DFT results

1. amorphous 1:4:1 indium-gallium-zinc oxide, Ga atom (bonded to 4 O; to 5 O without the defect; 2.37 Å from the defect) at an O vacancy holding one H (charge -1; as H on metal; the missing O was bonded to 3 Ga and 1 Zn; nearest metals Ga at 1.5 Å, Ga at 1.8 Å, Zn at 2.2 Å, Ga at 2.4 Å and Zn at 3.4 Å): HSE06 on r²SCAN geometries (remark: such values missed their lab check; a learned potential made the glass; it may ionize in a larger cell; metals trap two of the electrons, and in HSE06 such forms are almost never as stable as charge +1) ⁷¹Ga C_Q -18.3 MHz
2. amorphous indium gallium oxide with an atomic In:Ga ratio of 1:5, Ga atom (bonded to 5 O; 2.76 Å from the defect) (the higher in coupling of 2 such) at interstitial H (charge -1; as a hydroxyl; nearest metals Ga at 2.6 Å, Ga at 2.6 Å, Ga at 2.8 Å, Ga at 2.8 Å and In at 3.0 Å): r²SCAN (remark: such values missed their lab check; a learned potential made the glass; the structure isn't a minimum in HSE06; metals trap two of the electrons, and in HSE06 such forms are almost never as stable as charge +1; includes a lasting rearrangement of the glass) ⁷¹Ga C_Q 9.2 MHz, electric field gradient asymmetry parameter 0.86
3. amorphous gallium zinc oxide with an atomic Ga:Zn ratio of 2:1, Ga atom (bonded to 4 O and 1 H; to 4 O without the defect; 1.94 Å from the defect) at an O vacancy with two H 3.4 and 5.8 Å away (charge +2; as one H on metal and a hydroxyl; the missing O was bonded to 2 Ga and 1 Zn; the metals nearest to the vacant site are Ga at 1.7 Å, Ga at 2.0 Å, Zn at 2.2 Å, Ga at 3.3 Å and Zn at 3.4 Å): LAK on r²SCAN geometries (remark: such values missed their lab check; a learned potential made the glass; includes a lasting rearrangement of the glass; the sign means little, as η is near 1) ⁷¹Ga C_Q 14.3 MHz
4. amorphous gallium zinc oxide with an atomic Ga:Zn ratio of 5:1, Ga atom (bonded to 4 O at 1.80 to 1.89 Å), defect-free, quenched sample 6: r²SCAN (remark: such values missed their lab check; a learned potential made the glass; the sign means little, as η is near 1) ⁷¹Ga C_Q -15.4 MHz, electric field gradient asymmetry parameter 0.92
5. amorphous indium gallium oxide with an atomic In:Ga ratio of 1:2, Ga atom (bonded to 6 O; 3.11 Å from the defect) at an O vacancy with one H 3.6 Å away (charge -1; as H on metal; the missing O was bonded to 1 In and 2 Ga; the metals nearest to the vacant site are In at 1.5 Å, Ga at 1.7 Å, In at 2.5 Å, Ga at 3.0 Å and Ga at 3.3 Å): r²SCAN (remark: such values missed their lab check; a learned potential made the glass; metals trap two of the electrons, and in HSE06 such forms are almost never as stable as charge +1) ⁷¹Ga C_Q 18.7 MHz, electric field gradient asymmetry parameter 0.75
6. amorphous 3:2:1 indium-gallium-zinc oxide, Ga atom (bonded to 4 O; 2.84 Å from the defect) at an O vacancy holding two H (charge 0; as two H on metals; the missing O was bonded to 1 In, 1 Ga and 1 Zn; nearest metals Ga at 1.8 Å, Zn at 1.9 Å, In at 2.2 Å, Ga at 3.2 Å and Ga at 3.5 Å): r²SCAN (remark: such values missed their lab check; a learned potential made the glass) ⁷¹Ga C_Q 20.4 MHz, electric field gradient asymmetry parameter 0.86
7. amorphous gallium zinc oxide with an atomic Ga:Zn ratio of 1:1, Ga atom (bonded to 5 O; 2.46 Å from the defect) at interstitial H (charge -1; as a hydroxyl; nearest metals Zn at 2.2 Å, Zn at 2.4 Å, Ga at 2.5 Å, Ga at 3.0 Å and Ga at 3.0 Å): LAK on r²SCAN geometries (remark: such values missed their lab check; a learned potential made the glass; metals trap two of the electrons; includes a lasting rearrangement of the glass) ⁷¹Ga C_Q 24.1 MHz
8. amorphous Ga-Zn oxide (Ga:Zn = 1:2), Ga atom (bonded to 4 O; 3.51 Å from the defect) at interstitial H (charge -1; as a hydroxyl; nearest metals Zn at 2.4 Å, Zn at 2.4 Å, Zn at 2.4 Å, Zn at 2.7 Å and Ga at 2.9 Å): r²SCAN (remark: such values missed their lab check; a learned potential made the glass; it may ionize in a larger cell; metals trap two of the electrons, and in HSE06 such forms are almost never as stable as charge +1; includes a lasting rearrangement of the glass) ⁷¹Ga C_Q 15.6 MHz, electric field gradient asymmetry parameter 0.87
9. amorphous indium gallium oxide with an atomic In:Ga ratio of 1:1, Ga atom (neighbours O at 1.86, 1.89, 1.97 and 2.16 Å; H at 1.65 Å; nearest metal In at 2.90 Å; 1.65 Å from the defect) at an O vacancy holding two H (charge 0; as two H on metals; the missing O was bonded to 2 In and 2 Ga; nearest metals Ga at 2.2 Å, Ga at 2.2 Å, In at 2.3 Å, In at 2.8 Å and In at 3.4 Å): HSE06 on r²SCAN geometries (remark: such values missed their lab check; a learned potential made the glass) ⁷¹Ga C_Q -23.6 MHz, electric field gradient asymmetry parameter 0.73
10. low-density non-crystalline InGaZnO4 (mass density 5.53 g/cm³), Ga atom (bonded to 4 O; 3.18 Å from the defect) at an O vacancy (charge +2; the missing O was bonded to 1 In, 1 Ga and 2 Zn; nearest metals Zn at 1.5 Å, Ga at 2.3 Å, In at 2.4 Å, Ga at 3.2 Å and Zn at 3.3 Å): LAK on r²SCAN geometries (remark: such values missed their lab check; a learned potential made the glass) ⁷¹Ga C_Q -12.9 MHz
11. a-Ga2O3, Ga atom (bonded to 4 O; 3.66 Å from the defect) at interstitial H (charge -1; as H on metal; nearest metals Ga at 1.6 Å, Ga at 2.0 Å, Ga at 3.1 Å, Ga at 3.6 Å and Ga at 3.6 Å): r²SCAN (remark: such values missed their lab check; a learned potential made the glass; usually not the lowest form at this charge) ⁷¹Ga C_Q 16.2 MHz, electric field gradient asymmetry parameter 0.17
12. amorphous In-Ga-Zn oxide (In:Ga:Zn = 2:1:1), Ga atom (bonded to 4 O; 3.97 Å from the defect) at interstitial H (charge +1; as a hydroxyl; nearest metals Ga at 2.3 Å, In at 2.6 Å, In at 2.8 Å, Ga at 3.1 Å and In at 3.2 Å): r²SCAN (remark: such values missed their lab check; a learned potential made the glass; includes a lasting rearrangement of the glass) ⁷¹Ga C_Q 21.6 MHz, electric field gradient asymmetry parameter 0.71
13. amorphous 5:1:3 indium-gallium-zinc oxide, Ga atom (bonded to 4 O at 1.81 to 1.89 Å) (the lower in coupling of 2 such), defect-free, quenched sample 5: HSE06 on r²SCAN geometries (remark: such values missed their lab check; a learned potential made the glass) ⁷¹Ga C_Q -13.8 MHz
14. amorphous In-Ga-Zn oxide (In:Ga:Zn = 2:3:1), Ga atom (bonded to 4 O at 1.77 to 1.92 Å), defect-free, quenched sample 7: r²SCAN (remark: such values missed their lab check; a learned potential made the glass) ⁷¹Ga C_Q -26.3 MHz, electric field gradient asymmetry parameter 0.64